* reactant complex of the gas-phase abstraction Ti(CH3CH(CH3)O)4 + OH → Ti(CH3CH(CH3)O)3(CH3C(CH3)O) + H2O, in the doublet electronic state: ωB97X-D3(BJ) ΔS(298 K, 1 bar) relative to separated reactants -124.6 J/(mol K), q_Hirshfeld (first reactant fragment) 0.06 e, net spin population (α − β) on the first reactant moiety 0.02
* molecularly adsorbed cyclohexa-1,3-diene on rhodium (100), chd: 1,3-cyclohexadiene: detailed balance with unit sticking on RPBE//rev-vdW-DF2 (remark: the same calculation in rev-vdW-DF2 missed its lab check on binding energies) log10 k_des (s⁻¹) at 200 °C 7.3, log10 k_des (s⁻¹) at 300 °C 9.2, log10 k_des (s⁻¹) at 400 °C 10.5
* OH⁻-driven scission of the Si–P bond of SiF3–PH2, a cluster model of P-doped silicon, in aqueous solution, microsolvated by 3 extra waters, 1 mol/L etchant, associative route: ωB97M-V/C-PCM//B3LYP-D4 (remark: this method missed its lab check) ΔG_RC relative to isolated reactants (T = 25 °C) 39.1 kJ mol⁻¹, Gibbs free energy of the first intermediate (adduct) relative to the separated reactants at 25 °C -80.7 kJ mol⁻¹, Gibbs energy of the Si–P cleavage transition state (TS2) at 25 °C measured from the reactants at infinite separation -27.9 kJ mol⁻¹, G(INT2) − G(separated reactants) at 25 °C (bond broken, new group on the center) -40.9 kJ mol⁻¹, G(product complex) − G(separated reactants) at 25 °C -164.4 kJ mol⁻¹
* one adsorbed Sn atom on an W(100) substrate: transition-state theory on PBEsol with r²SCAN+rVV10's prefactor (remark: the same calculation in r2SCAN+rVV10 missed its lab check on barriers) hopping rate per path in the easiest direction at 25 °C 7.4e-09 s⁻¹, hopping rate per path in the easiest direction at 100 °C 0.00011 s⁻¹, hopping rate per path in the easiest direction at 250 °C 6.4 s⁻¹, hopping rate per path in the easiest direction at 400 °C 2800 s⁻¹
* amorphous In-Ga oxide (In:Ga = 1:1), H atom (of a hydroxyl; nearest O at 0.975 and 2.02 Å; its O has Ga at 2.10 Å (which has 5 O), In at 2.19 Å (6 O), In at 2.28 Å (6 O)) at interstitial H (charge +1; as a hydroxyl; nearest metals In at 2.5 Å, Ga at 2.7 Å, In at 2.7 Å, In at 2.8 Å and Ga at 2.9 Å): HSE06 on r²SCAN geometries (remark: such values missed their lab check, which had only other elements; a learned potential made the glass) ²H C_Q 0.265 MHz, quadrupole asymmetry parameter η 0.01
* bare Cu2O(111), surface Cu atom (bonded to O, and to C of the adsorbate; 0.7 Å below the adsorbate-free surface's top heavy atom) beside reacted SiMe3Cl (split into C3H9Si (on Cu and O) and Cl (on Cu)), coverage 0.81 per nm²: PBEsol ΔSCF on r²SCAN+rVV10 geometries (remark: its lab check passed, but had no case like this; another termination may be more stable; the surface is metastable, as it has a lower form; includes a rearrangement of the slab; other products may be lower; less sure for a transition metal in a compound) Cu 2p3/2 chemical shift referenced to the substrate's own Cu 2p3/2 line 0.36 eV
* amorphous In-Zn-O with In:Zn = 1:2, Zn atom (bonded to 4 O; 3.32 Å from the defect) at an O vacancy (charge +2; the missing O was bonded to 1 In and 3 Zn; nearest metals Zn at 1.8 Å, In at 2.5 Å, Zn at 2.5 Å, Zn at 2.6 Å and In at 3.3 Å): r2SCAN (remark: such values missed their lab check; a learned potential made the glass; includes a lasting rearrangement of the glass) ⁶⁷Zn quadrupole coupling constant (C_Q) -13.3 MHz, quadrupole asymmetry parameter η 0.77
* non-crystalline WO3, reaction W-O + HBr → W-Br + H-O of one molecule with one W-O bond, for one 1.76 Å W–O bond selected for low product energy, attacked W coordinated by 5 O, leaving O by 2 W, W–O–W angle 126°: r²SCAN+rVV10 (remark: a learned potential made the glass; its cells are open ones, with large voids) calculated zone-center band gap of the bare supercell before adding the molecule 2.59 eV
* 4H-SiC (P63mc) with S on 6.25% of the Si sites (3.0×10²¹ cm⁻³), periodic array of neutral dopants, site beside 4 C (quasi-cubic), at the undoped r2SCAN lattice, site symmetry m, no spin-orbit coupling: HSE06 on r²SCAN geometries (remark: not checked against measurements; other states lie between the host-like edges) calculated bandgap shift upon doping, measured between the host-like band edges -0.049 eV, calculated gap between occupied and unoccupied bands of the doped supercell at the sampled k-points 0.808 eV
* short-circuited Pt(111)/Hf0.5Zr0.5O2(111)/Pt(111) capacitor with the film in the ferroelectric Pca2_1 phase, 6 cation planes thick, ordered alloy, fcc Pt strained to fit the film, abrupt single-domain model, polarization counted from cubic fluorite, with 1 O removed for each outermost cation at its top interface, at the top electrode: r²SCAN+rVV10 (remark: this method missed its lab check; an electrode reconstructed; includes any change in the interface's bonding) electron barrier change ΔΦ_n upon polarization switching (away from the electrode minus toward it) 0.42 eV, λ_eff of the electrode/film interface 0.064 Å
* amorphous In-Zn oxide (In:Zn = 1:3), H atom (of a hydroxyl; nearest O at 0.990 and 1.84 Å; its O has Zn at 2.02 Å (which has 4 O), Zn at 2.06 Å (4 O), In at 2.20 Å (5 O)) at interstitial H (charge +1; as a hydroxyl; nearest metals Zn at 2.4 Å, Zn at 2.4 Å, Zn at 2.6 Å, Zn at 2.6 Å and In at 2.6 Å): HSE06 on r²SCAN geometries (remark: such values missed their lab check, which had only other elements; a learned potential made the glass) ²H C_Q 0.221 MHz, quadrupole asymmetry parameter η 0.05
* amorphous Ga-Zn-O with Ga:Zn = 1:2, Ga atom (neighbours O at 1.82, 1.88 and 1.89 Å; H at 1.57 Å; nearest metal Zn at 3.15 Å; 1.57 Å from the defect) at interstitial H (charge -1; as H on metal; nearest metals Ga at 1.6 Å, Zn at 2.9 Å, Zn at 3.1 Å, Ga at 3.2 Å and Zn at 3.4 Å): r2SCAN (remark: such values missed their lab check; a learned potential made the glass; usually not the lowest form at this charge) ⁷¹Ga quadrupolar coupling constant C_Q -21.5 MHz, quadrupole asymmetry parameter η 0.42
* amorphous In-Ga-Zn-O (In:Ga:Zn = 1:1:2), O atom (bonded to 2 In and 1 Zn at 1.87 to 2.15 Å), sample 7, generated by quenching, no defect introduced: r²SCAN with semicore states (remark: such values missed their lab check; a learned potential made the glass) ¹⁷O quadrupole coupling constant (C_Q) 3.98 MHz
* wurtzite GaN (P63mc), Fe on Ga's site next to Si on Ga's site, in its lowest form at each charge: HSE06 (remark: not checked against measurements) V_rel (q = 0) -2.8 Å³, slope of the defect formation energy versus biaxial strain in the (001) plane (tensile positive) for charge state 0 41 meV/%, strain derivative of the defect formation energy for uniaxial stress along [100] (tensile strain positive), charge state 0, minimum over defect orientations -2 meV/%, highest slope of formation energy vs. tensile strain among defect orientations, uniaxial stress along [100], charge 0 27 meV/%
* AlN (P63mc), Fe on Al's site at the perfect basal screw dislocation, Burgers vector 1/3⟨11-20⟩, line along ⟨11-20⟩, core structure: shuffle set, in the middle of a six-membered ring, one defect per 12.4 Å of line: HSE06 on r²SCAN geometries (remark: the same calculation in r2SCAN missed its lab check in Si) defect–dislocation binding energy at E_F = E_V + 0.27 eV, positive for attraction 1.01 eV, defect–dislocation binding energy at E_F = E_V + 5.28 eV, positive for attraction 1.33 eV
* an O vacancy near the interface of SiO2 on the polar faces of Al0.25Ga0.75N, 5.9 Å into the amorphous SiO2 from interface 1, the metal face, (0001), of Al0.25Ga0.75N against SiO2, total charge 0, reaction: among the atoms of Si-Si + a free H atom, a step that forms Si-H: r2SCAN (remark: one path at one site in one model; a more direct path may be much lower; the start was held apart, and is no minimum; a doubtful saddle; no saddle lies above both ends; not checked against measurements) energy barrier from the initial state to the transition state 0.00 eV
* SiH3Cl coadsorbed with a pre-existing Cp adlayer (1.9 per nm²) on Ni/Si-terminated NiSi(111), lateral cell area: 1.54 nm²: rev-vdW-DF2 (remark: this method missed its lab check on clean surfaces; an adsorbed state may be short-lived; the clean surface's cell may differ in width; it binds differently on the clean surface) ΔE_ads relative to the clean surface (positive = weaker adsorption) -0.17 eV
* α-cristobalite SiO2(101) surface with 4.9 single silanol groups per nm², band of the C-C stretch of CH3 bonded to C (one mode per cell) at the reacting site after the step Hf-O-H* + ZnEt2 → Hf-O-ZnEt* + C2H6 (earlier: HfCl4 binds at O-H and loses Cl as HCl, then H2O replaces the grafted group's Cl with OH, releasing HCl (three times)), A_cell = 1.6 nm²: rev-vdW-DF2 (remark: the product may have lower forms) avg. bond length (stretching bonds) 1.535 Å
* interstitial-type O defect near the boundary of non-crystalline HfO2 on non-crystalline In2O3, at a depth of 5.0 Å in amorphous In2O3 from interface 2, bonded to 2 In + 1 O for q = +2 and to 3 In for q = -2: HSE06 (remark: one site in one model; one charge is only metastable; the glass itself may hold the carrier; includes a wider rearrangement of the stack; the defect moves or rebonds away from this site; not converged with the cell's size; this method missed its lab check; includes rebonding) mass-weighted distortion ΔQ (0/-2) 18.9 amu^½ Å
* bare anatase TiO2(101), reaction N2H4 → NHNH2* + H* (dissociative adsorption), 1.16 nm² cell: r²SCAN+rVV10 (remark: charges from the smooth valence density) Σq_Bader over the gas-derived atoms at the TS 0.30 e, total atomic charge from Bader analysis of the atoms that came from the gas, products adsorbed 0.37 e
* wurtzite ZnO, hydrogen–nitrogen complex (H_i–N_O), net magnetization 1 μB (q = +3), 0 μB (q = +2): DD-r²SCAN (remark: one charge is never the lowest (negative U); the pair isn't bound at some charges; such values missed their lab check) vertical PL energy, conduction band electron captured by the defect at q = +3 1.20 eV, vertical photoionization energy for hole emission from charge state +3 2.15 eV
* gaseous MgEt(OH), name: ethyl(hydroxo)magnesium: binary-encounter-Bethe (BEB) theory on Hartree-Fock orbitals with an ωB97M-V threshold (remark: this method missed its lab check) σ_max (total electron-impact ionization) 10.4 Å²
* amorphous Ga-Zn oxide (Ga:Zn = 2:1), O atom (bonded to 2 Ga and 1 Zn; 3.64 Å from the defect) at an O vacancy (charge +2; the missing O was bonded to 2 Ga and 1 Zn; nearest metals Zn at 1.9 Å, Ga at 1.9 Å, Ga at 3.0 Å, Zn at 3.3 Å and Ga at 3.5 Å): LAK on r²SCAN geometries (remark: such values missed their lab check; a learned potential made the glass) ¹⁷O quadrupole coupling constant (C_Q) 4.80 MHz
* Al2Sc (Fd-3m, #227), unsupported nanowire of diameter 0.95 nm with its axis along [110], made, 21 atoms/cell, cell formula Al14Sc7: r2SCAN (remark: not checked against measurements; magnetic here, unlike the bulk, perhaps spuriously) formation energy per atom relative to the parent bulk crystal at 0 K 0.720 eV/atom, excess energy per unit nominal surface area at 0 K 1.52 J/m²